Calculated properties

crystal  space group  system  theory  remark  result
reaction AlH2(Cp)* → AlH2* + (Cp)* on Al/Co-terminated CoAl(110)  -  -  optB88-vdW//rev-vdW-DF2  the same calculation in rev-vdW-DF2 missed its lab check; the program warned about an electronic state  barrier height from the adsorbed reactant to the transition state 0.62 eV; transition-state energy relative to the gas-phase reactant -2.96 eV
Ru(0001) with a quarter monolayer of atomic oxygen adsorbed at hcp hollows in a (2×2) arrangement  -  surface Ru atom (bonded to 9 Ru, and to Br and Hf of the adsorbate; 1.2 Å below the adsorbate-free surface's top heavy atom; one of 2 alike) beside intact adsorbed HfBr4, areal coverage of 0.99 per square nanometer  r2SCAN ΔSCF on r2SCAN+rVV10 geometries  its lab check passed, but had no case like this; partly dissociated, with a bond stretched by over 18%; a bond of the surface opens  Ru 3d5/2 core-electron binding energy (CEBE) from EF on a scale anchored to one measured line 279.77 eV; Ru 3d5/2 CLS relative to the substrate component -0.22 eV; Ru 3d5/2 CLS in the initial-state approximation, relative to the substrate peak -0.21 eV; relaxation contribution to the Ru 3d5/2 chemical shift with respect to the substrate peak -0.01 eV
LaPdHg  P-62m  r2SCAN structure  r2SCAN + spin-orbit coupling  -  specific Sharvin conductance, (0001) plane 0.521 ×10¹⁵ S/m²; specific Sharvin conductance, (101̄0) plane 0.302 ×10¹⁵ S/m²; specific Sharvin conductance, (112̄0) plane 0.302 ×10¹⁵ S/m²; specific Sharvin conductance, (101̄1) plane 0.483 ×10¹⁵ S/m²
polar Pca2₁ Hf₀.₅Zr₀.₅O₂ with anion-site N at 3.12% and charge-compensating O vacancies at 1.56% of the O sites  -  (001) layer strained biaxially by +2%, random alloy modelled by a single Hf₁₆Zr₁₆O₆₁N₂ SQS, no domain walls, long axis as 1 and polarization direction as 3, fluorite taken as the nonpolar reference  GGA-PBEsol  not checked against measurements  d33,f along the film normal -4.88 pm/V
W segregated at the Σ5 (310)[001] symmetric tilt grain boundary in fcc Cu  -  most stable site, solute coverage of 1 atom per 0.81 nm²  r²SCAN  -  d_min(W-Cu) at the W solute 2.63 Å; Bader charge of the tungsten solute 0.66 e; m_Hirshfeld of the W solute 0.00 μ_B; volume of the Voronoi polyhedron around the W solute 14.3 Å³
the reaction Ir(CH2CHCH2)(CH2CCH2)* → Ir(CH2CHCH2)* + CH2CCH2* on Ir(111)  -  -  harmonic transition-state theory on rev-vdW-DF2  this method missed its lab check on barriers  lg(k_fwd/s⁻¹) at 200 °C 9.9; lg(k_fwd/s⁻¹) at 300 °C 10.6; lg(k_fwd/s⁻¹) at 400 °C 11.0; log10 of the site-normalized backward rate constant in s⁻¹ at unit coverages, 300 °C 10.0
Hf(NEtMe)4 adsorbed on Si(100)-(2×1), with one Cl on each dimer atom  -  coverage 0.42 per nm², intact  r2SCAN+rVV10  the gap nearly closes, so it's sensitive to the cell and method  min. nonbonded d(Hf···Cl), Hf in adsorbate, Cl in surface 4.17 Å; largest change in hafnium-nitrogen bond length on adsorption -0.017 Å; largest change in carbon-hydrogen bond length on adsorption 0.011 Å
α-calcium fluoride  -  interstitial boron atom  r2SCAN with HSE06 band edges  a lower state may be missing; an unsure finite-size correction; the host's gap may be too narrow  (1+/3+) CTL above the VBM 5.35 eV; (1+/3+) CTL below the CBM 4.09 eV; (3-/1-) CTL above the VBM 8.72 eV; (3-/1-) CTL below the CBM 0.73 eV
clean TiN(100)  -  reaction [C5H7O2]* + TiCl4 → Cl* + [C5H7O2]TiCl3* at a full inhibitor layer of acetylacetone (enol) (bound by Hacac → C5H7O2* + ½ H2; 3.4 per nm²), less one molecule per cell,, supercell area 1.78 nm², p_gas = 10 Pa  transition-state theory on r2SCAN+rVV10  not checked against measurements; from a constrained structure, not a true saddle; the adsorbed precursor is ionized, so this holds only at about one per cell; the product can fall back, so it assumes a further step that takes 1 s; with estimated vibrations  common logarithm of the net per-site reaction rate in s⁻¹ at 150 °C, competition from other reactions ignored 2.3; common logarithm of the net per-site reaction rate in s⁻¹ at 250 °C, competition from other reactions ignored -0.7; common logarithm of the net per-site reaction rate in s⁻¹ at 350 °C, competition from other reactions ignored -2.7
the gas-phase dissociation GeCl2(NH3) → GeCl2 + NH3  -  -  ωB97M-V//ωB97X-D3(BJ)  not checked against measurements  bond dissociation energy at 0 K 0.84 eV
Al substituting for Hf in a stack of monoclinic HfO₂(010) sandwiched between Mo(110) electrodes with 5.6 extra O atoms/nm²  -  site in the monoclinic-phase HfO₂ film with 7 O bonds, 5.4 Å from the electrode's outermost plane at interface 1, 9.4×10¹³ cm⁻²  HSE06  one site in one model  defect charge q for the Fermi level at that of the electrode -1 e; defect-to-electrode electron transfer (Bader charge analysis) -0.37; shortest bond length of the Al atom, to O 1.83 Å; Bader partial charge of Al 2.58 e
gaseous Mo(CO)4(CNMe)  -  name: tetracarbonyl(methyl isocyanide)molybdenum  B2GP-PLYP-D3(BJ)//ωB97X-D3(BJ)  not checked against measurements  adiabatic ionisation potential (AIP) 7.56 eV; vertical EA 1.17 eV; electron affinity (adiabatic) 1.46 eV; first VDE of the corresponding monoanion 1.89 eV
IGZO  P2/m  interstitial hydrogen atom adjacent to magnesium on the zinc site, Ga and Zn ordered in rows, charge +1, C1 symmetry, local vibrational mode: the highest of 3, mainly a stretch of O-H  r²SCAN  -  Δω_harm (H→D at the defect) -998.6 cm^-1; harmonic frequency ratio r = ω(H)/ω(D) for deuterium substitution of the defect's hydrogen 1.377; harmonic isotopic shift on replacing ¹⁶O with ¹⁸O at a site 0.97 Å from the defect's H -10.7 cm^-1
β-gallium oxide  C2/m  carbon on the oxygen site, charge +4, at a 4-fold site of Ga and a 3-fold site of O, C1 symmetry, local vibrational mode: the 2nd highest of 3 found about its light atoms  r²SCAN  further local modes may be missing  mode kinetic energy fraction on the defect C 0.73; mode kinetic energy fraction on O at 1.30 Å from the defect's C 0.15; mode kinetic energy fraction on O at 1.29 Å from the defect's C 0.07; mode kinetic energy fraction on O at 1.28 Å from the defect's C 0.03
β-Si3N4(0001) with 6.0 NH2 and 6.0 NH per nm²  -  C atom (in C4H14N3Zr; bonded to 3 H and N; one of 4 alike) of the adsorbed product of the step N-Zr(NMe2)3* + NH3 → N-Zr(NH2)(NMe2)2* + HNMe2 (earlier: Zr(NMe2)4 binds at N-H and loses NMe2 as HNMe2), coverage 0.67 per nm²  r2SCAN ΔSCF on r2SCAN+rVV10 geometries  not checked against measurements; the product may have lower forms  C 1s core-level shift relative to C bonded to 3 H and N in gas-phase Zr(NMe2)4 -1.77 eV; ΔE_initial(C 1s) relative to C bonded to 3 H and N in Zr(NMe₂)₄(g) -0.88 eV; final-state (screening) part of the C 1s shift (relative to C bonded to 3 H and N in gaseous Zr(NMe2)4) -0.89 eV
cleavage of the Co(SiCl₃)(CO)–CO bond in gas-phase Co(SiCl₃)(CO)₂  -  -  ωB97M-V//ωB97X-D3(BJ)  not checked against measurements; a ground state's spin is unsure  bond dissociation energy at 0 K 0.78 eV